- perovskite rubidium manganese trifluoride [No. 221]: PBE density ρ 4.16 g cm⁻³, energy relative to competing phases -26 meV atom⁻¹, cohesive energy per atom 4.19 eV per atom [measured: density 4.298 g/cm³ (single crystal, 298 K, X-ray lattice constant)]
- F2 O3 S2 [No. 1]: r2SCAN+D4 density ρ 2.04 g cm⁻³
- B1 Nb2 Si3 V3 [No. 63]: r2SCAN density ρ 6.13 g cm⁻³, energy relative to competing phases 5 meV atom⁻¹, cohesive energy per atom 5.95 eV per atom, density of states at the Fermi level 0.53 per eV per atom
- Na2Au3Sn [R-3m]: r2SCAN density ρ 9.79 g cm⁻³, energy relative to competing phases 34 meV atom⁻¹, cohesive energy per atom 2.97 eV per atom, density of states at the Fermi level 0.25 per eV per atom
- Ba2 Ce1 O6 Sn1 [No. 12]: r2SCAN density ρ 6.67 g cm⁻³, cohesive energy per atom 5.81 eV per atom
- Ag2 Na2 O3 [No. 12]: r2SCAN density ρ 4.90 g cm⁻³, cohesive energy per atom 3.13 eV per atom, density of states at the Fermi level 0.13 per eV per atom
- Ca2 Cd1 Pt2 [No. 71]: r2SCAN density ρ 8.69 g cm⁻³, energy relative to competing phases -25 meV atom⁻¹, cohesive energy per atom 4.21 eV per atom, density of states at the Fermi level 0.41 per eV per atom
- Mn2CrO6 [P21/c]: r2SCAN+U density ρ 5.10 g cm⁻³, energy relative to competing phases 15 meV atom⁻¹
- BaCo2O4 [Imm2]: r2SCAN+U density ρ 4.81 g cm⁻³
- Li5 O6 Pt1 [No. 12]: r2SCAN density ρ 5.25 g cm⁻³, cohesive energy per atom 4.03 eV per atom
- F4 Li1 Mn1 [No. 14]: r2SCAN density ρ 3.52 g cm⁻³, energy relative to competing phases -15 meV atom⁻¹, cohesive energy per atom 4.37 eV per atom
- Ba1 Fe1 Mn1 O1 Se2 [No. 11]: r2SCAN density ρ 5.01 g cm⁻³, energy relative to competing phases 4 meV atom⁻¹, cohesive energy per atom 4.57 eV per atom
- Co2 Gd1 La1 O6 [No. 31]: r2SCAN density ρ 7.80 g cm⁻³, energy relative to competing phases 4 meV atom⁻¹, cohesive energy per atom 5.99 eV per atom
- chalcopyrite LiInTe2 [I-42d]: r2SCAN+rVV10 density ρ 4.79 g cm⁻³, cohesive energy per atom 3.07 eV per atom [measured: density 4.87 g/cm³ (tetragonal)]
- Ba3 In2 O9 U1 [No. 164]: r2SCAN density ρ 7.31 g cm⁻³, energy relative to competing phases -25 meV atom⁻¹, cohesive energy per atom 5.63 eV per atom
- Ag3 Y1 [No. 139]: r2SCAN density ρ 8.51 g cm⁻³, cohesive energy per atom 3.39 eV per atom, density of states at the Fermi level 0.51 per eV per atom